DFT results

Calculations on ordered As<sub>2</sub>S<sub>1.5</sub>Se<sub>1.5</sub> (Cm) with PET-OMat-S+D3(BJ) (machine-learned potential) (remark: without LO-TO splitting) yield a maximum zone-center phonon frequency (no LO-TO splitting) of 329 cm⁻¹. With PBEsol, we obtain for the (100) β-AlGaO<sub>3</sub> surface (C2/m) (film thickness 17.7 Å) an E<sub>vac</sub> − E<sub>CBM</sub> of 3.94 eV. Experimentally, InP (F-43m) has a = 5.87 Å (cubic, single crystal) and a density of 4.787 g/cm³ (300 K). Calculations on indium(III) phosphide (InP) with PBEsol yield a lattice parameter along the a axis of 5.881 Å, a mass density of 4.761 g cm⁻³, an avg. NN distance r<sub>NN</sub> of 2.546 Å and an avg. distance from In to its 4 NNs of 2.546 Å. With PBEsol, we obtain for neutral antisite Al on the Sc sublattice in ScInAl<sub>2</sub>O<sub>6</sub> (R3) (supercell size: 40 atoms) a calculated width of the largest electronic gap close to E<sub>F</sub> of 3.193 eV and a calculated energy separation between the highest filled and lowest empty states of 3.193 eV. With PBEsol, we obtain for a neutral Ga vacancy (next to 4 P) in Ga<sub>3</sub>P<sub>2</sub>As (I-4m2) (30-atom cell, μ<sub>i</sub> = μ<sub>i</sub>(pure element)) a defect formation energy of 4.20 eV. With r2SCAN, we obtain for TlAuP<sub>2</sub> (R3m) a calculated energy gap of 0.00 eV. With rVV10, we obtain for GeSb<sub>2</sub>Se<sub>2</sub>Te<sub>2</sub> (R3m) (remark: doubtful) a conduction-band effective mass of 0.13 m_e. With r2SCAN, we obtain for the (010) SrSnS<sub>2</sub> surface (P2<sub>1</sub>/c) (film thickness 11.7 Å) an avg. NN distance r<sub>NN</sub> of 2.680 Å, a film thickness t from the outermost nuclear positions of 8.877 Å and a shortest interatomic distance d<sub>min</sub> of 2.560 Å. As measured, Ti2C (Fd-3m) has a = 8.6 Å (ordered carbon vacancies, 33 at.% C). With PBE, we obtain for Ti2C (Fd-3m) a lattice parameter along the a axis of 8.634 Å, a mass density of 4.448 g cm⁻³, an avg. NN distance r<sub>NN</sub> of 2.106 Å and a shortest interatomic distance d<sub>min</sub> of 2.106 Å. Calculations on the (010) ZnSnPAs surface (Cc) (film thickness 12.3 Å) with HSE03 yield an E<sub>vac</sub> − E<sub>CBM</sub> of 4.31 eV. With PBEsol, we obtain for a thin (010)-oriented layer of titanium monosilicide (TiSi) (thickness of about 8 Å, with substitution of the outermost Ti by Hf) an electronic density of states near the Fermi level (within about 0.2 eV) of 0.688 states/eV per atom. Calculations on neutral antisite Ga on the Se sublattice (site 1 of 2) in ordered In<sub>0.25</sub>Ga<sub>0.75</sub>Se<sub>0.5</sub>S<sub>0.5</sub> (P3m1) (supercell size: 32 atoms) with PBE+D3(BJ) yield an average displacement of first-nearest-neighbor atoms away from the defect site of 0.079 Å and a greatest distance moved by any host atom of 0.127 Å. Calculations on a two-dimensional (2D) nanosheet of Bi<sub>3</sub>SbSe<sub>2</sub>Te<sub>4</sub> with PBEsol (remark: doubtful) yield a VBM depth below vacuum of 5.69 eV. Calculations on MnFeSSe (Pmm2) with rVV10 (remark: doubtful) yield an average volume per atom of 17.9 Å³ per atom. Calculations on AlInO3 (R3c) with PBEsol yield a lattice parameter along the a axis of 5.144 Å, a c lattice constant of 13.33 Å, a mass density of 6.189 g cm⁻³, an avg. NN distance r<sub>NN</sub> of 1.933 Å and an avg. distance from Al to its 6 NNs of 1.939 Å. Calculations on a neutral Br vacancy in PbFCl-type CaFBr (supercell size: 24 atoms) with HSE06@PBE yield a calculated width of the largest electronic gap close to E<sub>F</sub> of 4.022 eV, a calculated energy separation between the highest filled and lowest empty states of 0.615 eV, a total spin magnetic moment of the cell of 1 μB and a maximum spin magnetic moment on a single atom of 0.024 μB.